Task: estimate the r2SCAN result for vacant O site in amorphous In–Zn oxide (In:Zn = 1:3) (Fermi level at the conduction band edge, relative to ½O2) (remark: a learned potential made the glass; not checked against measurements).
Answer: std. dev. over samples of the combined lowest formation energy and long-range migration barrier, charge +2 0.30 eV